S on O's site in alpha-SnO (space group P4/nmm) was studied in DD-RSH-CAM, where its nearest-neighbour S–Sn distance, charge state 0 equals 2.51 Å and its off-center displacement of S (charge state 0) equals 0.34 Å.